First-principles data

triclinic Te$_2$O$_3$F$_2$ (P-1), +2% biaxial strain parallel to (001), zero out-of-plane strain by rVV10 (remark: without LO-TO splitting) -> highest zone-center phonon 665 cm-1
SrCaS2 (R-3m) by DFT (PBEsol) (remark: without LO-TO splitting) -> highest zone-center phonon 254 cm-1
tetragonal PbO, +0.8% strain applied along the [100] axis by r2SCAN+rVV10 (remark: without LO-TO splitting) -> highest zone-center phonon 422 cm-1
rhombohedral Cu$_3$VSe$_3$Te (R3m) by r2SCAN meta-GGA (remark: without LO-TO splitting) -> highest zone-center phonon 346 cm-1
orthorhombic V$_5$Al (Cmmm) by SevenNet-l3i5 (machine-learned potential) (remark: without LO-TO splitting) -> highest zone-center phonon 336 cm-1
rhombohedral CdIn$_4$P$_4$Se (R3m) by PET-OMat-S (machine-learned potential) (remark: without LO-TO splitting) -> highest zone-center phonon 313 cm-1
B2 NiAl (Pm-3m), +3% shear strain between [110] and [001] by DFT (PBEsol) (remark: without LO-TO splitting) -> highest zone-center phonon 325 cm-1
rhombohedral Ca$_2$Zn$_3$Se$_4$Te (R3m) by PET-MAD-S 1.6 (machine-learned potential) (remark: without LO-TO splitting) -> highest zone-center phonon 273 cm-1
monoclinic RbAg$_2$AuS$_2$ (C2/m), +1.6% (010) biaxial strain by r2SCAN meta-GGA (remark: without LO-TO splitting) -> highest zone-center phonon 346 cm-1
tetragonal BaMgAlSn$_2$ (I-4m2) by DFT (PBEsol) (remark: without LO-TO splitting) -> highest zone-center phonon 238 cm-1
tetragonal Sr$_2$MnSnO$_6$ (I4/m), -2.4% (001) biaxial strain by HSE06 hybrid DFT (remark: without LO-TO splitting) -> highest zone-center phonon 833 cm-1
ScTiW4 (F-43m) by BEEF-vdW (remark: without LO-TO splitting) -> highest zone-center phonon 265 cm-1
rhombohedral Hg$_5$SSe$_4$ (R3m) by r2SCAN meta-GGA (remark: without LO-TO splitting) -> highest zone-center phonon 246 cm-1
B2 RuAl, -4.5% strain applied along the [111] axis by rev-vdW-DF2 (remark: without LO-TO splitting) -> highest zone-center phonon 381 cm-1
monoclinic Au$_2$Al$_2$SeS$_3$ (C2), cell parameters taken from Ag$_2$Al$_2$SeS$_3$ by HSE06 hybrid DFT (remark: without LO-TO splitting) -> highest zone-center phonon 420 cm-1
CsK₂OCl (P4/mbm), at the lattice parameters of RbK₂OCl by DFT (PBEsol) (remark: without LO-TO splitting) -> highest zone-center phonon 265 cm-1
GeSi6C (P3m1), on the lattice of SnSi6C by DFT (PBEsol) (remark: without LO-TO splitting) -> highest zone-center phonon 596 cm-1
tetragonal AuHg$_2$BSe$_4$ (I-4) by r2SCAN meta-GGA (remark: without LO-TO splitting) -> highest zone-center phonon 519 cm-1
monoclinic Hg$_2$Br$_3$I (Cm), pressure: 2 GPa by DFT-LDA (remark: doubtful; without LO-TO splitting) -> highest zone-center phonon 156 cm-1
monoclinic Sr$_2$ZrTiO$_6$ (C2/m), +0.8% (001) biaxial strain by r2SCAN meta-GGA (remark: without LO-TO splitting) -> highest zone-center phonon 808 cm-1
hexagonal LaIrZn (P-6m2), +0.8% strain applied along the [1-100] axis by r2SCAN meta-GGA (remark: without LO-TO splitting) -> highest zone-center phonon 218 cm-1
VRuBi (F-43m) by DFT (PBEsol) (remark: without LO-TO splitting) -> highest zone-center phonon 212 cm-1
orthorhombic TiNiGe (Pnma), +1% strain applied along the [010] axis by DFT (PBEsol) (remark: without LO-TO splitting) -> highest zone-center phonon 315 cm-1
rhombohedral RbOsF$_6$ (R-3), cell parameters taken from KOsF$_6$ by DFT (PBEsol) (remark: without LO-TO splitting) -> highest zone-center phonon 670 cm-1